crystal & symmetry & case & functional & result & measured \\
\hline
MgCdZn2Te4 (magnesium cadmium zinc telluride) & I-42m & - & derived from HSE06 and from r2SCAN's bands fitted to HSE06's (with spin-orbit coupling) & calculated band gap including spin-orbit coupling 1.96 eV & - \\
HfSnS3 (hafnium tin sulfide) & Pnma & temperature: 300, carriers: holes, doping: 19 & r2SCAN's bands with HSE06+D3's correction to the gap (with spin-orbit coupling) & calculated band gap including spin-orbit coupling 1.40 eV & - \\
Pb4La2O7 (lead lanthanum oxide) & P-1 & gap: HSE06, wavelength: 589, thickness: 500 & HSE06 (with r2SCAN's spin-orbit coupling added) & calculated band gap including spin-orbit coupling 3.21 eV; calculated difference between the minimum direct and fundamental band gaps including spin–orbit coupling 0.00 eV & - \\
CdAlSbTe & R3m & temperature: 600, carriers: electrons, doping: 19 & r2SCAN's bands with HSE06's correction to the gap (with spin-orbit coupling) & calculated band gap including spin-orbit coupling 1.54 eV & - \\
ZrSe2 (zirconium diselenide) & P-3m1 & - & derived from HSE06+D3 and from r2SCAN's bands fitted to HSE06's (with spin-orbit coupling) & calculated band gap including spin-orbit coupling 0.42 eV & band gap = 1.1 eV (1T) \\
Ce7ZrO16 (cerium zirconium oxide) & P4/mmm & - & HSE & calculated band gap including spin-orbit coupling 3.36 eV & - \\
Pb4Hf3TiO12 (lead hafnium titanium oxide) & Pm & - & HSE & calculated band gap including spin-orbit coupling 3.65 eV; D_calc 9.53 g cm⁻³; E_hull (compound itself excluded from the hull) 32 meV atom⁻¹ & - \\
As2Te2Se & R-3m & temperature: 600, carriers: holes, doping: 19 & r2SCAN's bands with HSE06's correction to the gap (with spin-orbit coupling) & calculated band gap including spin-orbit coupling 0.65 eV & As2Te2Se (amorphous): optical gap = 0.83 eV (298 K, photon energy where absorption coefficient is about 8 cm-1, optical transmission) \\
Ba3Sb2P & P-62m & temperature: 600, carriers: electrons, doping: 19 & r2SCAN's bands with HSE06's correction to the gap (with spin-orbit coupling) & calculated band gap including spin-orbit coupling 0.69 eV & - \\
SrCa3V4O12 (strontium calcium vanadium oxide) & Pm & - & r2SCAN+U+rVV10 & calculated band gap including spin-orbit coupling 0.27 eV & - \\
K5AuI4 (potassium gold iodide) & I4/mmm & - & derived from HSE06 and from r2SCAN's bands fitted to HSE06's (with spin-orbit coupling) & calculated band gap including spin-orbit coupling 3.47 eV & - \\
chalcopyrite CuGaTe2 & I-42d & temperature: 600, carriers: electrons, doping: 19 & r2SCAN's bands with HSE06's correction to the gap (with spin-orbit coupling) & calculated band gap including spin-orbit coupling 1.21 eV & CuGaTe2 (I-42d): band gap = 1.24 eV (300 K, p-type) \\
Hf3TiSn4O12 (hafnium titanium tin oxide) & Pm & - & HSE & calculated band gap including spin-orbit coupling 3.47 eV; D_calc 7.44 g cm⁻³; E_hull (compound itself excluded from the hull) 146 meV atom⁻¹ & - \\
Ra4Hf3TiO12 (radium hafnium titanium oxide) & P4/mmm & - & HSE & calculated band gap including spin-orbit coupling 3.16 eV; D_calc 9.61 g cm⁻³; E_hull (compound itself excluded from the hull) 18 meV atom⁻¹ & - \\
KGaSb4 (potassium gallium antimonide) & Pnma & temperature: 600, carriers: electrons, doping: 19 & r2SCAN's bands with HSE06's correction to the gap (with spin-orbit coupling) & calculated band gap including spin-orbit coupling 0.69 eV & - \\
Y9Sc2Ga3S21 (yttrium scandium gallium sulfide) & R3 & - & HSE & calculated band gap including spin-orbit coupling 2.97 eV; D_calc 3.93 g cm⁻³; E_hull (compound itself excluded from the hull) 21 meV atom⁻¹ & - \\